First-principles data

Task: estimate the r²SCAN result for a Ge dangling bond (backed by three O) with added F near the interface of nitrided GeO2 on Ge(001) (distance from interface 1 into the amorphous GeO₂: 5.1 Å) (remark: one site in one model; the defect moves or rebonds away from this site; the site was built around H, so may be tight; a lower structure may be missing; not checked against measurements).
Answer: binding energy (positive if bound) relative to interstitial F 5.2 Å into the amorphous GeO2 (Fermi level at the VBM of Ge) 1.26 eV and binding energy (positive if bound) relative to interstitial F 5.2 Å into the amorphous GeO2 (Fermi level at mid-gap of Ge) 1.26 eV